We ran RPA@r2SCAN on tetragonal ZrGe<sub>2</sub> in P4/nmm and found that its E<sub>f</sub> is -0.37 eV per atom.

When trigonal InGa<sub>3</sub>P<sub>2</sub>As<sub>2</sub> in P3m1 is calculated with PET-OMAD-S (machine-learned potential), the E<sub>f</sub> is -0.29 eV per atom.

When trigonal Co<sub>2</sub>Ga<sub>2</sub>Ge in P-3m1 is calculated with PBEsol, the E<sub>f</sub> is -0.32 eV per atom.

We ran SevenNet-0 (machine-learned potential) on rhombohedral Ca<sub>2</sub>Cu<sub>3</sub>Zn in R-3m and found that its E<sub>f</sub> is -0.16 eV per atom.

When Ti3Pd3GeSi2 in Imm2 is calculated with SevenNet-0 (machine-learned potential), the E<sub>f</sub> is -0.67 eV per atom.

We ran r2SCAN on tetragonal Na<sub>2</sub>SrCdSb<sub>2</sub> in P-4m2 and found that its E<sub>f</sub> is -0.62 eV per atom.

When tetragonal Zr<sub>8</sub>Pt in I4/mmm is calculated with PBEsol, the E<sub>f</sub> is -0.20 eV per atom.

When tetragonal Nb<sub>4</sub>VC<sub>4</sub> in I4/m is calculated with MACE-MPA-0 (machine-learned potential), the E<sub>f</sub> is -0.59 eV per atom.

When monoclinic Mn<sub>4</sub>CoGa in C2/m is calculated with PBEsol (remark: doubtful), the E<sub>f</sub> is -0.07 eV per atom.

We ran BEEF-vdW on tetragonal BiAsOS<sub>2</sub> in P4/nmm and found that its E<sub>f</sub> is -0.57 eV per atom.

When Sc2Te3 in Fddd is calculated with PET-OMat-S (machine-learned potential), the E<sub>f</sub> is -1.23 eV per atom.

We ran r2SCAN on NiAgIn2 in P21/m and found that its E<sub>f</sub> is 0.00 eV per atom.

We ran PBEsol on TaFe2B in Cmcm and found that its E<sub>f</sub> is -0.51 eV per atom.

When tetragonal CaCu<sub>6</sub>Ge<sub>2</sub> in P4/mmm is calculated with HSE06, the E<sub>f</sub> is -0.18 eV per atom.

We ran r2SCAN on tetragonal CsKH<sub>2</sub>I<sub>4</sub> in I422 and found that its E<sub>f</sub> is -0.99 eV per atom.

We ran r2SCAN on Hf5Se3S in Cm and found that its E<sub>f</sub> is -1.11 eV per atom.